First-principles data

Calculations on an a-LaNbO4/GaN stack with r2SCAN with hybrid band edges (remark: a learned potential made the glass) yield a valence band offset of the semiconductor with respect to the insulator of 0.869 eV. Calculations on Ge (100) with a BaHfN2 (001) overlayer with r2SCAN+rVV10 with HSE06 band edges yield a valence band offset of the film with respect to the substrate of -2.16 eV and a conduction band offset of the film with respect to the substrate of -0.692 eV. With r2SCAN+rVV10, we obtain for Ba1 N2 Zr1 [P4/nmm, tetragonal] a cell volume per atom of 18.1 Å3/atom. Calculations on WO3 (−101) (monoclinic tungsten trioxide type) with a Cu (111) overlayer with r2SCAN+rVV10 yield an interlayer distance at the interface of 1.44 Å.